Calculated properties

Crystal, Symmetry, Theory, Remark, Highest zone-center phonon frequency [cm⁻¹]
ScGe2SbSe5, Cm, PET-OMat-S (machine-learned potential), without LO-TO splitting, 230